Calculated properties

* N replacing O near the interface of an amorphous Al₂O₃ layer on amorphous In₃GaZn₂O₈, distance from interface 1 into the amorphous In₃GaZn₂O₈: 6.9 Å: TASK (remark: one site in one model; shallow levels aren't counted; includes a wider rearrangement of the stack; a more oxidized form may be more stable) stable charge state at the a-In₃GaZn₂O₈ VBM 5 e, stable charge state at the CBM of amorphous In₃GaZn₂O₈ -1 e